Calculated properties

cubic Sn<sub>3</sub>As<sub>4</sub> (space group P-43m) | B3PW91 | calculated smallest direct gap 1.592 eV